DFT results

We ran DFT-HSE06 on a N vacancy (V_N) in beta-trisilicon tetranitride (charge 0, spin 1/2, on the N site with 3 Si at a mean 1.73 Å, about Cs symmetry, nucleus: N with 3 Si at 1.72 to 1.75 Å, 4.59 Å from the atom with the most spin) and found that its isotropic ¹⁴N hyperfine coupling a is 19.8 MHz, its axial ¹⁴N hyperfine coupling b (A∥ = a + 2b) is 2.85 MHz, its quadrupole coupling eQVzz/h of ¹⁴N is -2.24 MHz, its field-gradient asymmetry η is 0.13, its net spin on the atom (in its Voronoi cell) is 0.058 electrons and its net s spin on the atom (in its PAW sphere) is 0.007 electrons.

We ran PBEsol on HSE06 geometries on Ge on Al's site in wurtzite AlN (space group P63mc) (charge 0, spin 1/2, about Cs symmetry, nucleus: N with 3 Al at 1.86 to 1.89 Å and 1 Ge at 2.00 Å, 2.0 Å from the atom with the most spin) (remark: this charge is never the stable one) and found that its isotropic ¹⁴N hyperfine coupling a is 69.8 MHz, its axial ¹⁴N hyperfine coupling b (A∥ = a + 2b) is 4.72 MHz, its quadrupole coupling eQVzz/h of ¹⁴N is 1.54 MHz and its net spin on the atom (in its Voronoi cell) is 0.118 electrons.

We ran DFT-HSE06 on N on Ga's site in wurtzite GaN (space group P63mc) (charge +1, spin 1/2, about C3v symmetry, nucleus: N with 3 N at 1.45 Å, part of the defect and with the most spin) and found that its isotropic ¹⁴N hyperfine coupling a is 111 MHz, its axial ¹⁴N hyperfine coupling b (A∥ = a + 2b) is 29.9 MHz, its quadrupole coupling eQVzz/h of ¹⁴N is -4.96 MHz, its field-gradient asymmetry η is 0.00, its net spin on the atom (in its Voronoi cell) is 0.474 electrons and its net s spin on the atom (in its PAW sphere) is 0.041 electrons.

We ran PBEsol on HSE06 geometries on the P–H complex (P_Si–H_i) in sinoite (disilicon dinitride oxide) (charge +1, spin 1/2, about C1 symmetry, nucleus: N with 3 Si at 1.72 to 1.73 Å, 2.52 Å from the atom with the most spin) (remark: this charge is never the stable one) and found that its isotropic ¹⁴N hyperfine coupling a is 5.58 MHz, its axial ¹⁴N hyperfine coupling b (A∥ = a + 2b) is 2.19 MHz, its quadrupole coupling eQVzz/h of ¹⁴N is -2.02 MHz and its net spin on the atom (in its Voronoi cell) is 0.038 electrons.